Computed values

UPO$_4$Cl [Cmcm, #63] by PBEsol -> net magnetic moment μ 0.29 μB/atom